DFT results

In2K3RbBr6 in C2/m | r²SCAN+rVV10 | electron effective mass m_n* (density of states): 0.65 mₑ | N_c at 300 K: 1.3e+19 per cm³ | energy distance from the lowest conduction band to the next: 0.12 eV | effective mass of a hole (m*_h): 5.3 mₑ | m_h* (DOS): 7.5 mₑ | effective density of states for holes at T = 300 K: 5.2e+20 per cm³
Sn5Cu2La4 in C2/m | r²SCAN | mean atomic volume: 27.0 Å³/atom
RhTlCl6 in C2 | r²SCAN+rVV10 | nearest-neighbour bond length d(Rh–Cl): 2.33 angstrom | nearest-neighbour bond length d(Tl–Cl): 2.61 angstrom
UK5O6 in C2/m | r²SCAN shifted to the HSE06 gap | static refractive index n(0): 2.00 | clamped-ion dielectric permittivity ε(∞): 4.01 | index of refraction at 589 nm: 2.00 | long-wavelength birefringence: 0.016 | birefringence at 589 nm: 0.510 | photon energy at which the direct absorption coefficient reaches 1 μm⁻¹: 1.06 eV
VAlEu3S7 in P6_3 | r²SCAN | E_f: -1.82 eV atom⁻¹
NbLi2OF5 in C2 | r²SCAN | m_e* along c: 8.2 mₑ
Ba4Pd3Ag in Pmm2 | r²SCAN | nearest-neighbour bond length d(Pd–Ag): 2.86 angstrom | shortest Pd–Pd distance: 2.95 angstrom | nearest-neighbour bond length d(Ba–Pd): 3.27 angstrom
Ag3NbSe2S2 in Cmm2 | r²SCAN+rVV10 | effective mass of electrons along the crystallographic a axis: 1.3 mₑ | m_e*[010]: 1.4 mₑ | m_e* along c: 1.5 mₑ